Simulation summary

| Formula | Space group | Case | Functional | Remark | Result |
|---|---|---|---|---|---|
| 4H-SiC | - | Ge_{Si}-H_{i} associate, on the quasi-cubic site of Si, net spin 1 μB at charge 0 and 0 μB at charge -1 | DFT-HSE06 | one charge is never the lowest (negative U); the pair isn't bound at some charges; such barriers missed their lab check, and real ones can be far lower | classical capture barrier from the configuration-coordinate curves (electron capture at charge 0) 0.65 eV; Marcus capture barrier (electron capture at charge 0) 0.58 eV; classical capture barrier from the configuration-coordinate curves (hole capture at charge -1) 0.19 eV; Marcus capture barrier (hole capture at charge -1) 0.11 eV |
| zincblende GaP | - | Si_{P} defect, net spin 1 μB at charge 0 and 0 μB at charge -1 | HISS | from an extrapolated curve; such barriers missed their lab check, and real ones can be far lower | classical capture barrier from the configuration-coordinate curves (electron capture at charge 0) 2.13 eV; classical capture barrier from the configuration-coordinate curves (hole capture at charge -1) 0.01 eV; Marcus capture barrier (hole capture at charge -1) 0.00 eV |
| monoclinic HfO2 | - | Sr_{Hf}-Li_{i} associate, net spin 1 μB at charge +2 and 0 μB at charge +1 | DFT-HSE06 | the carrier changes its orbital on the way; the host also self-traps holes; from an extrapolated curve; such barriers missed their lab check, and real ones can be far lower | classical capture barrier from the configuration-coordinate curves (hole capture at charge +1) 0.17 eV; Marcus capture barrier (hole capture at charge +1) 0.18 eV |
| antiferrodistortive SrTiO3 | - | Cu_{Ti} defect, net spin 0 μB at charge +1 and 1 μB at charge 0 | DFT-HSE06 | a lower electronic state was found; depends on the cell's size; may include a distortion of the host itself; such barriers missed their lab check, and real ones can be far lower | classical capture barrier from the configuration-coordinate curves (electron capture at charge +1) 0.37 eV; Marcus capture barrier (electron capture at charge +1) 0.42 eV; classical capture barrier from the configuration-coordinate curves (hole capture at charge 0) 0.07 eV; Marcus capture barrier (hole capture at charge 0) 0.08 eV |
| diamond cubic Si | - | Pt_{Si}-F_{i} associate, net spin 1 μB at charge 0 and 0 μB at charge -1, in a metastable form at charge 0 | DFT-r2SCAN | from an extrapolated curve; such barriers missed their lab check, and real ones can be far lower | classical capture barrier from the configuration-coordinate curves (hole capture at charge -1) 0.24 eV |
| sapphire (Al2O3) | - | As_{O} defect, net spin 0 μB at charge +3 and 1 μB at charge +2, in a metastable form at charge +2 | HISS | it has rearranged away from the named sites; one charge is never the lowest (negative U); from an extrapolated curve; such barriers missed their lab check, and real ones can be far lower | classical capture barrier from the configuration-coordinate curves (electron capture at charge +3) 0.91 eV |
| β-Ga2O3 | C2/m | Sb on Ga's site, on the Ga site with 6 O neighbours at a mean 2.00 Å, net spin 0 μB at charge +2 and 1 μB at charge +1 | DFT-r2SCAN | one charge is never the lowest (negative U); from an extrapolated curve; such barriers missed their lab check, and real ones can be far lower | classical capture barrier from the configuration-coordinate curves (electron capture at charge +2) 0.13 eV; Marcus capture barrier (electron capture at charge +2) 0.16 eV |
| cubic InP | F-43m | Ag_{In} defect, net spin 1 μB at charge -1 and 0 μB at charge -2 | HISS | such barriers missed their lab check, and real ones can be far lower | classical capture barrier from the configuration-coordinate curves (electron capture at charge -1) 0.72 eV; Marcus capture barrier (electron capture at charge -1) 0.99 eV; Marcus capture barrier (hole capture at charge -2) 0.53 eV |
| rutile TiO2 | - | Mn_{Ti} defect, net spin 3 μB at charge 0 and 4 μB at charge -1 | DFT-r2SCAN | depends on the cell's size; from an extrapolated curve; such barriers missed their lab check, and real ones can be far lower | classical capture barrier from the configuration-coordinate curves (electron capture at charge 0) 0.01 eV |
| HfZrO4 | Pc | C_{O} defect, on the O site with 2 Hf + 2 Zr neighbours at a mean 2.19 Å, net spin 0 μB at charge +4 and 1 μB at charge +3, in a metastable form at charge +4 | DD-r²SCAN | it has rearranged away from the named sites; from an extrapolated curve; such barriers missed their lab check, and real ones can be far lower | classical capture barrier from the configuration-coordinate curves (electron capture at charge +4) 1.00 eV |
| sphalerite ZnSe | - | As_{Se} defect, net spin 1 μB at charge 0 and 0 μB at charge -1 | DFT-HSE06 | the carrier changes its orbital on the way; from an extrapolated curve; such barriers missed their lab check, and real ones can be far lower | classical capture barrier from the configuration-coordinate curves (hole capture at charge -1) 0.08 eV |
| InGaZnO4 | P2/m | W_{In}-v_{Ga} associate, with its cations ordered, on the In site with 6 O neighbours at a mean 2.19 Å, net spin 2 μB at charge +2 and 1 μB at charge +1 | HISS | from an extrapolated curve; such barriers missed their lab check, and real ones can be far lower | classical capture barrier from the configuration-coordinate curves (electron capture at charge +2) 0.35 eV; classical capture barrier from the configuration-coordinate curves (hole capture at charge +1) 0.00 eV |
| beta-Si3N4 | P63/m | B on Si's site next to C on N's site, on the N site with 3 Si neighbours at a mean 1.74 Å, net spin 1 μB at charge -1 and 0 μB at charge -2, in a metastable form at charge -1 | DFT-r2SCAN | the pair isn't bound at some charges; such barriers missed their lab check, and real ones can be far lower | classical capture barrier from the configuration-coordinate curves (electron capture at charge -1) 1.08 eV; Marcus capture barrier (electron capture at charge -1) 0.98 eV; Marcus capture barrier (hole capture at charge -2) 1.02 eV |
| cubic Y2O3 | Ia-3 | Cu on Y's site, on the Y site with 6 O neighbours at a mean 2.28 Å, net spin 1 μB at charge +1 and 2 μB at charge 0, in a metastable form at charge 0 | DD-r²SCAN | the host also self-traps holes; from an extrapolated curve; such barriers missed their lab check, and real ones can be far lower | classical capture barrier from the configuration-coordinate curves (hole capture at charge 0) 0.04 eV |
| tetragonal GeO2 | - | Fe_{Ge} defect, net spin 4 μB at charge 0 and 5 μB at charge -1, in a metastable form at charge 0 | DFT-HSE06 | such barriers missed their lab check, and real ones can be far lower | classical capture barrier from the configuration-coordinate curves (electron capture at charge 0) 0.47 eV; Marcus capture barrier (electron capture at charge 0) 0.70 eV; Marcus capture barrier (hole capture at charge -1) 0.00 eV |
| cubic In2O3 | - | Mg_{In}-v_{In} associate, on the In site with 6 O neighbours at a mean 2.18 Å and the In site with 6 O neighbours at a mean 2.19 Å, net spin 3 μB at charge +1 and 2 μB at charge 0 | DFT-HSE06 | the same atoms are lower as another defect; the carrier changes its orbital on the way; such barriers missed their lab check, and real ones can be far lower | classical capture barrier from the configuration-coordinate curves (electron capture at charge +1) 0.14 eV; Marcus capture barrier (electron capture at charge +1) 0.26 eV |
| cubic BN | - | B_{i} defect, net spin 1 μB at charge 0 and 0 μB at charge -1 | DFT-r2SCAN | such barriers missed their lab check, and real ones can be far lower | classical capture barrier from the configuration-coordinate curves (electron capture at charge 0) 0.17 eV; Marcus capture barrier (electron capture at charge 0) 0.16 eV |
| quartz (SiO2) | P3221 | B_{i} defect, net spin 1 μB at charge 0 and 0 μB at charge -1, in a metastable form at charge -1 | HISS | one charge is never the lowest (negative U); a lower electronic state was found; one vibration describes it poorly; such barriers missed their lab check, and real ones can be far lower | classical capture barrier from the configuration-coordinate curves (electron capture at charge 0) 0.02 eV; Marcus capture barrier (electron capture at charge 0) 0.01 eV; Marcus capture barrier (hole capture at charge -1) 1.89 eV |
| sphalerite-type CdTe | - | Te_{i} defect, net spin 1 μB at charge +1 and 0 μB at charge 0 | HISS | from an extrapolated curve; such barriers missed their lab check, and real ones can be far lower | classical capture barrier from the configuration-coordinate curves (hole capture at charge 0) 0.03 eV |
| zincblende GaAs | - | Rh_{i} defect, net spin 1 μB at charge 0 and 0 μB at charge -1 | HISS | one vibration describes it poorly; such barriers missed their lab check, and real ones can be far lower | classical capture barrier from the configuration-coordinate curves (electron capture at charge 0) 0.04 eV; Marcus capture barrier (electron capture at charge 0) 0.01 eV |
| zincblende SiGe | - | Ga_{Si}-H_{i} associate, an ordered alloy, net spin 1 μB at charge -1 and 0 μB at charge -2, in a metastable form at charge -1 | HISS | one charge is never the lowest (negative U); the pair isn't bound at some charges; such barriers missed their lab check, and real ones can be far lower | classical capture barrier from the configuration-coordinate curves (electron capture at charge -1) 0.13 eV; Marcus capture barrier (electron capture at charge -1) 0.31 eV |
| ZrSiO4 | I41/amd | vacancy of Si, net spin 0 μB at charge -2 and 1 μB at charge -3, in a metastable form at charge -2 | DD-r²SCAN | one charge is never the lowest (negative U); a lower electronic state was found; one vibration describes it poorly; such barriers missed their lab check, and real ones can be far lower | classical capture barrier from the configuration-coordinate curves (hole capture at charge -3) 0.01 eV; Marcus capture barrier (hole capture at charge -3) 0.11 eV |
| hafnon (HfSiO4) | - | La_{Hf} defect, net spin 2 μB at charge +1 and 1 μB at charge 0 | HISS | the carrier changes its orbital on the way; from an extrapolated curve; such barriers missed their lab check, and real ones can be far lower | classical capture barrier from the configuration-coordinate curves (hole capture at charge 0) 0.11 eV |
| wurtzite ZnO | P63mc | In_{Zn}-v_{O} associate, net spin 0 μB at charge +3 and 1 μB at charge +2, in a metastable form at charge +2 | DFT-r2SCAN | one charge is never the lowest (negative U); the pair isn't bound at some charges; one vibration describes it poorly; one charge would lose its carrier to a band; from an extrapolated curve; such barriers missed their lab check, and real ones can be far lower | classical capture barrier from the configuration-coordinate curves (electron capture at charge +3) 0.00 eV; Marcus capture barrier (electron capture at charge +3) 0.00 eV; Marcus capture barrier (hole capture at charge +2) 0.29 eV |